Simulation summary

| Formula | Theory | Interface energy [J/m²] |
|---|---|---|
| ScPt₃/c-BN(001) stack | r2SCAN meta-GGA | 4.21 |